| Formula | System | Functional | Result |
|---|---|---|---|
| first transition state in the aqueous cleavage of the Si-C bond of Si(OSiH3)(OH)2-CH3 (a cluster model of a low-k organosilicate) by F⁻ | 3 further explicit waters, etchant at 1 mol/L, associative path; at this point: Si-F forms | B3LYP-D4/C-PCM | length of the Si–C bond to the leaving group 1.855 angstrom; imaginary frequency (absolute value) 148 1/cm; length of the forming Si–F bond 2.282 angstrom; angle between the forming bond and the leaving-group bond 84 degrees |
| gaseous Si(CF3)Cl2 | name: dichloro(trifluoromethyl)silicon | ωB97X-D3(BJ) | Si–C distance 1.949 angstrom; Si(center)–Cl(ligand) distance 2.032 angstrom; θ(C–Si–Cl) 106 degrees; Cl–Si–Cl valence angle 111 degrees |
| first intermediate in the aqueous cleavage of the Si-C bond of SiF3-CH3 (a cluster model of a low-k organosilicate) by HF2⁻ | 2 further explicit waters, etchant at 1 mol/L, associative path; at this point: adduct | B3LYP-D4/C-PCM | length of the Si–C bond to the leaving group 1.860 angstrom |
| gaseous Si(iBu)F2⁻ | singlet, anion of: difluoro(isobutyl)silicon | ωB97X-D3(BJ) | Si(center)–C(ligand) distance 1.947 angstrom; Si(center)–F(ligand) distance 1.690 angstrom; smallest C–Si–F bond angle 96 degrees; widest angle at silicon between Si–C and Si–F bonds 98 degrees; F–Si–F valence angle 97 degrees |